Q: What does r2SCAN meta-GGA give for the (100) surface of Zr6Ru7Al16 in Fm-3m (ending in 4 Al over Zr4Ru3)?
A: The WF is 3.94 eV.

Task: estimate the HSE06 hybrid DFT result for a disordered solid solution of Hf$_{0.371}$Zr$_{0.629}$S$_{2}$ in P-3m1, trigonal.
Answer: computed band gap with SOC 1.72 eV, computed minimum direct band gap over the sampled k-points 2.59 eV and computed bandgap bowing coefficient b 0.10 eV

Task: estimate the r2SCAN meta-GGA result for the neutral selenium vacancy (Vac$_{Se}$) in monoclinic V$_{3}$Se$_{4}$ in C2/m, monoclinic (Wyckoff 4i, x = 0.11, y = 0, z = 0.45, selenium-rich growth).
Answer: unrelaxed defect formation energy 3.56 eV and change in net magnetisation 1.8 μB

Q: What does r2SCAN with HSE06 band edges give for a chlorine-for-oxygen substitution (Cl$_{O}$) in cubic Ge(SeO$_{3}$)$_{2}$ in Pa-3, cubic?
A: The unpaired electron count at charge +1 is 0.00, the unpaired electron count at charge 0 is 1 and the unpaired electron count at charge -1 is 0.00.

Q: What does HSE06 hybrid DFT give for a (1 0 0)-oriented triclinic C$_{12}$H$_{12}$Dy$_{2}$N$_{2}$O$_{16}$ surface in P-1, triclinic (terminated by H (out of CH$_{2}$O) over CH, H (out of HN), H, H, half a layer of O, H, N (out of HN), C (out of CH) and C, from the bulk band edges) (remark: 4f levels left out)?
A: The EA is 1.55 eV.

Q: What does HSE06 hybrid DFT give for the beryllium-nitrogen pair (Be$_{Ga}$–N$_{O}$) in monoclinic gallium sesquioxide (remark: Be_Ga–N_O(+6) has rearranged away from the named sites; the host may rearrange around Be_Ga–N_O(+6); Be_Ga–N_O(+6) may not be converged; shallow levels aren't counted)?
A: The highest stable q is 6 e.

Task: estimate the r2SCAN+rVV10 with HSE06 band edges result for an antimony antisite on the aluminum site (Sb$_{Al}$) in rhombohedral ordered Ga$_{0.8}$Al$_{0.2}$Sb in R3m, rhombohedral (remark: further charges may be stable).
Answer: free-to-bound emission linewidth at room temperature (electron capture in charge state +2) 0.17 eV

Task: estimate the HSE06 hybrid DFT result for a (10-10)-oriented trigonal BaCa$_{2}$Te$_{3}$ surface in P-3m1, trigonal (terminated by half a layer of BaTe over CaTe, from the bulk band edges).
Answer: EA 2.50 eV